DFT results

Formula, Case, Functional, Remark, Activation barrier from the separately adsorbed reactants [eV]
CH2CH(CH)O* + O* → CHCH(CH)O* + OH* step on the (100) surface of Ir, -, RPBE//rev-vdW-DF2, -, 1.09
surface reaction Al(CH3)2* + ZrI4* → Al(CH3)2I* + ZrI3* on Al-terminated D0_23-ZrAl3(110), -, optB88-vdW//rev-vdW-DF2, "the same calculation in rev-vdW-DF2 missed its lab check; close to its periodic image, so may depend on the cell's size; only an estimate, as no saddle converged", 0.55
the reaction Ru(dmpd)2* + O* → Ru(dmpd)* + CH3C(CH2)CHC(CH3)CH2O* on Ru(0001) precovered with 5.0 O per nm², "1.59 nm² cell, dmpd: 2,4-dimethylpentadienyl", rev-vdW-DF2, "this method missed its lab check on clean surfaces' barriers; the barrier may be far too high, as the path may not begin at the reactant's lowest pose; the path may rise further; only an estimate, as no saddle converged", 1.08
the reaction MoF6* + SiH3* → MoF5* + SiH3F* on Mo/Si-terminated tetragonal MoSi2(110), -, rev-vdW-DF2, "this method missed its lab check; only an estimate, as no saddle converged", 0.10
the reaction RhF6* + Al* → RhF5* + AlF* on Rh(111) precovered with 11.9 Al per nm², 1.01 nm² cell, r2SCAN+rVV10//rev-vdW-DF2, "the same calculation in rev-vdW-DF2 missed its lab check on clean surfaces' barriers; it may split as it lands; the surface itself rearranges; the layer rearranges into a higher form than its reference, and a lower one may exist; the search may have missed a lower arrangement of the layer; the saddle is mainly another motion than the bond's breaking; the slab's lower magnetic state isn't used; further bonds break past the saddle", 0.54
reaction TiF4* + Si* → TiF3* + SiF* on Si/Ti-terminated C54-TiSi2(131) (axes a < b < c), -, rev-vdW-DF2, this method missed its lab check, 0.97
reaction of adsorbed MoCl4 with adsorbed Si to form adsorbed MoCl3 and adsorbed SiCl on the Si-terminated (110) facet of Mo5Si3, -, optB88-vdW//rev-vdW-DF2, "the same calculation in rev-vdW-DF2 missed its lab check; a bond is so stretched that an adsorbate may be little more than its pieces; the barrier may be far too high, as the path may not begin at the reactant's lowest pose; the path may not begin at the reactant's pose", 0.62
the reaction CuI* + H* → Cu* + HI* on Al-terminated θ-CuAl2(001) precovered with 19.2 H per nm², 1.46 nm² cell, rev-vdW-DF2, "this method missed its lab check on clean surfaces' barriers; the layer rearranges into a higher form than its reference, and a lower one may exist; the path's real top is probably higher; only an estimate, as no saddle converged", 1.77